clean W(110), WF6 adsorbed on a full inhibitor layer of aniline (bound by aniline → C6H6N* + ½ H2; 2.7 per nm²), 1.48 nm² cell, gas at 10 Pa; transition-state theory on rev-vdW-DF2//r2SCAN+rVV10 (remark: not checked against measurements; the adsorbed precursor is ionized, so this holds only at about one per cell; with estimated vibrations); log10(equilibrium coverage) of the molecularly adsorbed species at 400 °C, as a fraction of sites and with reactions neglected -5.1
ruthenium (0001) surface with an ordered (2×2) oxygen adlayer in hcp hollows at 1/4 monolayer coverage, reaction Ru(EtCp)2 → C14H17Ru* + H* (by C-H scission, with the H going to the surface's O; Ru(EtCp)2 = bis(ethylcyclopentadienyl)ruthenium) at a full inhibitor layer of aniline (bound by aniline → C6H6N* + ½ H2; 4.0 per nm²), less one molecule per cell,, 1.76 nm² cell; rev-vdW-DF2//r2SCAN+rVV10 (remark: not checked against measurements; an unconfirmed saddle); energy of the transition state with respect to the separated reactants 0.50 eV; transition-state energy relative to the adsorbed state 1.14 eV; shift of the transition-state energy by the inhibitor, inhibited less uninhibited surface, each at its best site 1.07 eV